DFT results

PBEsol run on niobium subcarbide [No. 164] finished: lattice constant a = 3.110 Å, lattice constant c = 4.947 Å, density = 7.927 g/cm³, mean distance to the nearest neighbour = 2.180 Å [expt.: a = 3.122, c = 4.964 Å (Mo2C type), density 7.85 g/cm³ (Mo2C type, x-ray)]
PBEsol run on Al3Cu2Ni [No. 123] (remark: without LO-TO splitting) finished: highest zone-center phonon frequency = 370 cm⁻¹